Computed values

## NiPt3Si4 in P2_1/m
DFT-LDA results
net magnetization: 0.0 Bohr magnetons per atom

## platinum ditelluride (PtTe2) in P-3m1
vdW-DF-cx results
net magnetization: 0.0 Bohr magnetons per atom

## InSb3Se6 in P2_1/m
r2SCAN meta-GGA results
net magnetization: 0.0 Bohr magnetons per atom

## HgCd in R-3m
r2SCAN meta-GGA results
net magnetization: 0.0 Bohr magnetons per atom

## Ba3O7Sn2 in I4/mmm
r2SCAN+rVV10 results
net magnetization: 0.0 Bohr magnetons per atom

## BrCrS4Sb2 in C2/m
r2SCAN meta-GGA results
net magnetization: 0.0 Bohr magnetons per atom

## BeIn2Se4 in I-42m
r2SCAN meta-GGA results
net magnetization: 0.0 Bohr magnetons per atom

## W2Al in P-3m1
r2SCAN meta-GGA results
net magnetization: 0.0 Bohr magnetons per atom

## Ga2O6Ra3 in I4/mmm
r2SCAN meta-GGA results
net magnetization: 0.0 Bohr magnetons per atom

## As2CaPd2 in I4/mmm
r2SCAN meta-GGA results
net magnetization: 0.0 Bohr magnetons per atom

## BaLi2SnTe4 in I-42m
r2SCAN meta-GGA results
net magnetization: 0.0 Bohr magnetons per atom

## ordered In0.75Al0.25P in P-43m
r2SCAN+rVV10 results
net magnetization: 0.0 Bohr magnetons per atom